DFT results

lithium oxide (Li2O) in Pn-3m | GW (G0W0@PBE) | computed smallest direct gap: 5.007 eV
rock-salt scandium nitride | r²SCAN+rVV10 | shear modulus (Hill average): 171.6 GPa | Young's modulus (Hill average): 407.3 GPa | elastic constant C11: 431.4 GPa | elastic constant C12: 109.8 GPa | elastic constant C44: 179.2 GPa
Ni3Au2CuSn6 in P-3m1 | GGA-PBE | density of states within about 0.4 eV of the Fermi level: 0.459 states/eV per atom
Al2SeS in R3m | MACE-MPA-0+D3(BJ) (machine-learned potential) | shear modulus (Hill average): 21.85 GPa | Young's modulus (Hill average): 54.65 GPa | elastic constant C11: 100.3 GPa | elastic constant C12: 32.31 GPa | elastic constant C13: 13.51 GPa | elastic constant C33: 43.67 GPa
zirconium titanate (ZrTiO4) in Pmn21, +2% biaxial strain in the (001) plane | rigid-ion Morse (force field) | energy relative to the unstrained cell: 5.631 meV/atom | mean in-plane stress, positive in tension: 2.322 GPa
nickel diselenide (NiSe2) in Pa-3, +3% biaxial strain in the (111) plane, other dimensions held | GGA-PBEsol | computed band gap: 0.0 eV
LiTi2MnF10 in Fdd2 | PBE+U | volume: 14 Å³/atom
TiNb3CN3 in P4/mmm, +2% biaxial strain in the (001) plane, other dimensions held | GGA-PBEsol (remark: doubtful: the k-mesh, or the interpolation on it, may be too coarse) | density of states within about 0.2 eV of the Fermi level: 0.507 states/eV per atom
Al2NP in P3m1 | r²SCAN | energy of formation: -0.8 eV/atom
TlGaPAs in Pmm2, +0.75% biaxial strain in the (001) plane | MACE-MPA-0 (machine-learned potential) | lowest optical phonon at the zone centre (negative if imaginary): 48.66 cm⁻¹
Sc3InO6 in Pc | GGA-PBEsol | computed band gap: 3.7 eV
Hf4S6TeSe in Pm | PBE+D3(BJ) | mean distance from the Hf site to its 6 nearest neighbours: 2.600 Å
HfZr3N4 in C2/m, -2.4% uniaxial strain along [100] | GGA-PBEsol | longest distance from Hf to its first shell of neighbours: 2.253 Å | mean transverse strain: 0.655 %
potassium fluoride (KF) in Fm-3m | HSE | computed smallest direct gap: 8.272 eV; vs experiment: band gap = 10.7 eV (rocksalt)
fluorite-type lanthanum dihydride | GGA-PBE | density of states within about 0.2 eV of the Fermi level: 0.288 states/eV per atom | mean Fermi velocity: 5.542 10⁵ m/s
Li2AgBi in Fm-3m | vdW-DF-C09 | density of states within about 0.4 eV of the Fermi level: 0.229 states/eV per atom